First-principles data

Within PBEsol, ZnCo2CrO6 in No. 146 (lattice fixed to that of ZnMn2CrO6) is found to have a mean distance to the nearest neighbour of 1.923 Å and a mean distance from the Co site to its 6 nearest neighbours of 1.956 Å.
Cd2Ge3O8 in No. 12 was studied in HSE06, where its calculated band gap equals 3.6 eV.
Within PBEsol, Fr2ZrH6 in P-3m1 (remark: without LO-TO splitting) is found to have a top optical phonon of 1503 cm-1.
Within r2SCAN, ZrTiSi3 in No. 65 is found to have a density of 4.336 g/cm³, a mean distance to the nearest neighbour of 2.472 Å, a lattice constant a of 3.736 Å, a lattice constant b of 24.80 Å, a lattice constant c of 3.693 Å and a mean distance from the Ti site to its 5 nearest neighbours of 2.531 Å.
AsOF in P21 (started as P1) was studied in rev-vdW-DF2, where its bulk modulus equals 15 GPa.
α-N in No. 205 was studied in LDA, where its volume equals 17 Å³/atom.
BaBi2 in No. 12 was studied in HSE06 (remark: doubtful), where its density of states within about 0.2 eV of the Fermi level equals 0.396 states/eV per atom.
Within PBEsol, Pt2NiCo3 in No. 12 is found to have a density of states within about 0.2 eV of the Fermi level of 1.068 states/eV per atom, a spin polarisation near the Fermi level of -67.01 %, a shear modulus (Hill average) of 117.9 GPa, a Young's modulus (Hill average) of 305.4 GPa, a largest spin moment on one atom of 1.847 μB and a Poisson's ratio (Hill average) of 0.295.